Calculated properties

## uncovered (100) face of Si<sub>0.5</sub>Ge<sub>0.5</sub>, reconstructed into asymmetric dimers with primitive (2×2) periodicity, surface Ge atom (bonded to H and 3 Si; 0.4 Å below the adsorbate-free surface's top heavy atom) beside reacted HBr (split into Br (on Si) and H (on Ge)), coverage 0.82 per nm²
HSE06 ΔSCF on r2SCAN+rVV10 geometries results
remark: its lab check passed, but had no case like this; one random arrangement of the alloy; a 3p hole stands in for the 3d one; other products may be lower
Ge 3d5/2 BE (vs. E<sub>vac</sub> of the adsorbate-free surface, one-point calibration to experiment): 34.22 eV
germanium 3d5/2 core-electron binding energy shift (ΔCEBE) from the same level in the substrate: 0.28 eV

## clean gold (111) surface, ordered monolayer of the alcohol C4H10O (R-OH → RO* + ½ H2, R = butyl), 3.92 molecules per nm², 2 per cell
optB88-vdW on rev-vdW-DF2 geometries results
remark: not checked against measurements; without the herringbone reconstruction
grafting energy per molecule from the vapour onto the ungrafted surface (favourable when negative): 0.44 eV

## CHCHCCHC* dissociation to CHCHCCC* + H* on the CoSi<sub>2</sub>(110) surface exposing both Co and Si
r2SCAN+rVV10//rev-vdW-DF2 results
remark: not checked against measurements
surface reaction energy ΔE, each adsorbate in its own cell: 0.42 eV

## clean tungsten (110) surface, ordered monolayer of the carboxylic acid C8H8O2 (R-COOH → RCOO* + ½ H2, R = benzyl)
BEEF-vdW on rev-vdW-DF2 geometries results
remark: this kind of calculation missed its lab check; at one density or more, a carboxylate has bent over, and binds through its carbon too
surface density that minimises the energy per adsorbed molecule (3.54, 4.04 and 4.72 compared): 3.54 molecules/nm²

## gaseous Zr(O)H2, name: dihydridooxozirconium
B2GP-PLYP-D3(BJ)//ωB97X-D3(BJ) results
remark: this method's mean absolute error is over its lab check's limit
adiabatic electron affinity: 1.32 eV

## In2O3 (Ia-3) with Ce on 6.25% of the In sites (1.9×10²¹ cm⁻³), periodic array of neutral dopants, site beside 6 O, at the undoped r2SCAN lattice, site symmetry 2, no spin-orbit coupling
LAK on r2SCAN geometries results
remark: not checked against measurements; another form is close in energy, and other methods may prefer it; dopant states pin the Fermi level, so the carrier count is an estimate
ΔE<sub>V</sub> on doping (host-core aligned): -0.072 eV
spectral weight P<sub>Km</sub>(k) of the valence band edge state: 93 %
percentage contribution of cerium to the valence band maximum (VBM): 1.6 %
VBM exchange splitting ΔE<sub>ex</sub> (minority − majority): 0.000 eV
host-core-aligned shift of the conduction band minimum (CBM) with doping: 0.221 eV
remaining spectral weight at the bottom of the conduction band: 90 %

## monoclinic HfO<sub>2</sub> (P2<sub>1</sub>/c, #14), defect pair of H in an interstitial position and a Hf-site vacancy, net spin 1 μB at charge 0 and 0 μB at charge -1
HSE06 hybrid DFT results
remark: such barriers missed their lab check, and real ones can be far lower
classical activation energy for electron capture at charge 0, from the CC diagram: 1.04 eV
electron capture barrier from Marcus theory (initial charge state 0): 0.99 eV

## wurtzite GaN (P63mc), Be on Ga's site next to Zn on Ga's site, net spin 1 μB at charge +1 and 0 μB at charge 0
HISS results
remark: one charge is never the lowest (negative U); such values missed their lab check
0 K emission peak width (FWHM) for capture of a CBM electron by the +1 charge state: 0.60 eV

## SiH<sub>3</sub>Cl adsorbed on Ni-terminated δ-Ni<sub>2</sub>Si(100) (axes b < a < c) precovered with 2.9 CH<sub>2</sub>CHCH<sub>2</sub> per nm², 1.05 nm² cell
optB88-vdW//rev-vdW-DF2 results
remark: the same calculation in rev-vdW-DF2 missed its lab check on clean surfaces; the layer rearranges into a higher form than its reference, and a lower one may exist; it may split as it lands
change in E<sub>ads</sub> with respect to the pristine surface (positive = less strongly bound): 0.62 eV

## intermediate of the gas-phase ligand exchange Hf(N(CH3)2)4 + AlI3 → Hf(N(CH3)2)3I + Al(N(CH3)2)I2, singlet, with both the old and the new bonds, off the path
ωB97M-V//ωB97X-D3(BJ) results
remark: not checked against measurements
enthalpy relative to the separated reactants at 298 K: -200.1 kJ mol⁻¹

## thermal ALD of NiSi on Ni/Si-terminated NiSi(010) (axes b < a < c) from NiCp(NO), then SiH3N(CH3)2, doses: 10 Pa for 2 s then 100 Pa for 10 s, with 5 s purges
a mean-field microkinetic model on rev-vdW-DF2 (worse than guessing on published processes) results
remark: this model missed its lab check; growth from the precursor alone may be false; the model has no sink for the precursor's carbon, so any that stays limits growth; saturation is unsure, as dense layers rebuild the surface; no growth of NiSi, with solid SiO2 favoured; that may be false, as this functional puts deposition too far uphill; not yet steady
net areal density of Ni atoms added per cycle at 400 °C: 0.023 atoms/nm²
net areal density of Si atoms added per cycle at 400 °C: 0.046 atoms/nm²

## amorphous oxide with a metal composition of In:Ga:Zn = 2:1:3, O atom (bonded to 4 Zn; 3.06 Å from the defect) at an O vacancy (charge 0; the missing O was bonded to 1 Ga and 3 Zn; nearest metals Ga at 1.6 Å, Zn at 1.7 Å, Zn at 1.9 Å, Zn at 2.4 Å and Zn at 3.4 Å)
LAK on r2SCAN geometries results
remark: such values missed their lab check; a learned potential made the glass
oxygen-17 quadrupolar coupling C_Q: -2.45 MHz

## reaction AlH3(N(CH3)3)* → AlH3* + N(CH3)3* on Al-terminated RuAl(100) precovered with 2.5 acac per nm², 1.61 nm² cell, acac: acetylacetonate
rev-vdW-DF2 results
remark: this method missed its lab check on clean surfaces' barriers; the barrier may be too high, as the path starts above the reactants' lowest state
barrier height from the adsorbed reactant to the transition state: 1.00 eV
apparent activation energy relative to the gas-phase reactant: -0.75 eV

## C–SiH bond scission in cyclo[CH(SiH)CHCHCHCH]* giving (Cp)* + SiH* on Si/Ti-terminated C54-TiSi<sub>2</sub>(131) (lattice axes a < b < c)
RPBE//rev-vdW-DF2 results
remark: not checked against measurements
surface reaction energy ΔE, each adsorbate in its own cell: -0.94 eV

## monoclinic ZrO<sub>2</sub>, defect pair of F on the O site and C on the O site, charge 0, spin 1/2, on the O site with 4 Zr at a mean 2.21 Å and the O site with 3 Zr at a mean 2.09 Å, about C1 symmetry, nucleus: C with 4 Zr at 2.20 to 2.27 Å, part of the defect and with the most spin
PBEsol on HSE06 geometries results
remark: this charge is never the stable one
isotropic ¹³C hyperfine coupling constant: 28.5 MHz
anisotropic ¹³C HFC A<sub>aniso</sub> (A∥ = A<sub>iso</sub> + 2A_aniso): 51.6 MHz
integrated spin magnetization in the atom's Voronoi volume: 0.621 electrons

## gaseous RuO3F, name: fluorotrioxoruthenium
binary-encounter-Bethe (BEB) theory on Hartree-Fock orbitals with an ωB97M-V threshold results
remark: not checked against measurements; its ionization threshold is unsure
Maxwellian electron-impact ionization rate coefficient at T<sub>e</sub> = 2 eV: 5.1e-17 m³/s
Maxwellian electron-impact ionization rate coefficient at T<sub>e</sub> = 3 eV: 5.6e-16 m³/s
Maxwellian electron-impact ionization rate coefficient at T<sub>e</sub> = 5 eV: 5.1e-15 m³/s

## a single Ru adatom on Pt(111) with a quarter monolayer of C
DFT (PBEsol) results
remark: not checked against measurements; the added element's arrangement is assumed
E<sub>d</sub> (hopping, easiest direction): 1.613 eV

## cubic Y<sub>2</sub>O<sub>3</sub> (Ia-3, #206), defect pair of Si on the Y site and Ge on the Y site, charge 0, C1 symmetry, local vibrational mode: the 2nd highest of 4, mainly a stretch of O-Si
r2SCAN meta-GGA results
remark: its lab check passed, but had no case like this
isotopic shift Δν in the harmonic approximation (³⁰Si relative to ²⁸Si at the Si atom of the defect): -7.8 1/cm
¹⁶O → ¹⁸O isotope shift of the harmonic frequency for an O atom 1.68 Å from the defect Si atom: -28.9 1/cm

## gas-phase acac-for-silyl exchange Co(acac)2 + SiHCl<sub>3</sub> → Co(SiCl<sub>3</sub>)(acac) + Hacac, Hacac: acetylacetone (enol), acac: acetylacetonate
ωB97X-D3(BJ) results
new Co–Si bond length in the first product: 2.37 Å
MBO of the newly formed Co–Si bond in product 1: 0.94
charge on Co in the first product from Hirshfeld population analysis: 0.39 e
distance between the newly bonded H and O atoms in the second product: 1.01 Å
Mayer bond order of the new H-O bond in the second product: 0.86

## gas-phase dissociative ionization e⁻ + SnMe2(OMe)2 → SnMe2(OMe)⁺ + OCH3 + 2 e⁻
CCSD(T)//ωB97X-D3(BJ) results
remark: not checked against measurements
thermodynamic threshold energy at 0 K: 10.12 eV

## gaseous SbCl(NHtBu), name: (tert-butylamido)chloroantimony
ωB97M-V//ωB97X-D3(BJ) results
remark: not checked against measurements
adiabatic ionization energy: 6.81 eV

## HfF<sub>4</sub>(100) with one added HfF<sub>4</sub> unit, reaction Hf* + 4 F* + 3 HI(g) → HfFI3(g) + 3 HF(g) at the added Hf atom (originally bonded to 6 F), 1.52 nm² cell
RPBE//r2SCAN+rVV10 results
remark: r2SCAN+rVV10 missed its lab check on which materials etch
overall reaction energy, normalised to the number of atoms removed: 0.97 eV

## SiHCl<sub>3</sub>* → SiCl<sub>3</sub>* + H* step on Si-terminated t-MoSi<sub>2</sub>(112) at a N(CH<sub>3</sub>)<sub>2</sub> precoverage of 4.0 nm⁻², 1.24 nm² cell
harmonic transition-state theory on rev-vdW-DF2 results
remark: this method missed its lab check on clean surfaces' barriers; the barrier may be too low, as DFT didn't follow the whole path; may be too fast, as any rise to the separated fragments isn't counted
log₁₀ of the forward rate constant k<sub>f</sub> (s⁻¹) at 200 °C: 2.9
log₁₀ of the forward rate constant k<sub>f</sub> (s⁻¹) at 300 °C: 4.5
log₁₀ of the forward rate constant k<sub>f</sub> (s⁻¹) at 400 °C: 5.7
log10 of the probability of reaction per impinging gas molecule at 300 °C, provided the layer does not block it: -9.1

## B2 Ti1 (P6/mmm, #191), Cr diffusing by the vacancy mechanism, on Ti's site, paired with a vacancy of Ti
r2SCAN meta-GGA results
remark: not checked against measurements; may not be converged with the cell's size
solute–vacancy binding energy (positive = attractive): 0.36 eV

## Ga1 P1, Br on the P site, with the pure elements as reservoirs
rev-vdW-DF2 with HSE06 band edges results
remark: not checked against measurements
midgap formation energy: 1.85 eV
stable charge state q at midgap E<sub>F</sub>: 2 e

## bromellite (BeO), beryllium divacancy, in its lowest form at each charge
DD-r2SCAN results
remark: not checked against measurements
relaxation volume in charge state -2 with the Fermi level at the valence band maximum: 7.0 Å3
defect relaxation volume in charge state -2 at E<sub>F</sub> = E<sub>CBM</sub>: -9.3 Å3
sensitivity of the defect formation energy to biaxial tensile strain in the (001) plane, charge state -2, electron chemical potential at the VBM: -249 meV/%
rate of change of the formation energy with uniaxial-stress tensile strain along [100], q = -2, Fermi energy at the valence band edge, lowest value over orientations: -104 meV/%
strain coefficient of the formation energy (tension positive) for uniaxial loading along [100] with free lateral relaxation, most positive over orientations, charge -2, Fermi level at E<sub>V</sub>: -86 meV/%

## As dangling bond (backed by one Al, one Ga and one In) with added SH near the interface of Al2O3 on As-terminated In0.5Ga0.5As(001), 1.1 Å into the In0.5Ga0.5As from interface 1, the upper As-terminated (001) face of In0.5Ga0.5As against Al2O3
HSE06 hybrid DFT results
remark: one site in one model; shallow levels aren't counted; a lower structure may be missing; the passivant doesn't stay bonded at the defect; the defect moves or rebonds away from this site
stable charge state across the In<sub>0.5</sub>Ga<sub>0.5</sub>As band gap: 0.00 e

## bare, unpassivated (10-10) AlN, surface Al atom (bonded to 3 N, and to Ru of the adsorbate; 0.3 Å above the adsorbate-free surface's top heavy atom) beside intact adsorbed Ru(EtCp)2, coverage 0.59 per nm²
PBEsol ΔSCF on r2SCAN+rVV10 geometries results
remark: its lab check passed, but had no case like this; partly dissociated, with a bond stretched by over 18%
aluminum 2p3/2 core-electron binding energy shift (ΔCEBE) from the same level in the substrate: 0.22 eV

## O1 Zn1, defect pair of S on the O site and Cu on the Zn site, charge +2, spin 1/2, about C1 symmetry, nucleus: O with 4 Zn at 1.94 to 1.98 Å, 4.84 Å from the atom with the most spin
HSE06 hybrid DFT results
principal component of A(¹⁷O) with the smallest absolute value: -1.65 MHz
intermediate-magnitude principal value of the ¹⁷O hyperfine tensor: -1.72 MHz
principal component of A(¹⁷O) with the largest absolute value: -7.47 MHz
core correction A<sub>1c</sub> to the ¹⁷O Fermi-contact hyperfine coupling: 1.53 MHz

## the gas-phase protolysis NiCl2 + HN(CH3)2 → Ni(N(CH3)2)Cl + HCl
ωB97X-D3(BJ) results
Δ<sub>r</sub>S(298 K, 1 bar): -2.8 J/(mol K)
ΔZPE_rxn: -14.8 kJ mol⁻¹

## amorphous oxide with a metal composition of In:Ga:Zn = 1:4:1, In atom (bonded to 6 O; 2.80 Å from the defect) at interstitial H (charge +1; as a hydroxyl; nearest metals Ga at 2.3 Å, Zn at 2.3 Å, Ga at 2.4 Å, Ga at 2.5 Å and In at 2.8 Å)
r2SCAN meta-GGA results
remark: such values missed their lab check, which had only other elements; a learned potential made the glass; the sign means little, as η is near 1
C_Q(¹¹⁵In): 192 MHz
EFG asymmetry parameter η: 0.99

## the reaction CH3CH2OH* → CH3CHOH* + H* on Ru(0001) precovered with 1.3 hfac per nm², 1.59 nm² cell, hfac: hexafluoroacetylacetonate
optB88-vdW//rev-vdW-DF2 results
remark: not checked against measurements
surface reaction energy ΔE, each adsorbate in its own cell: 0.19 eV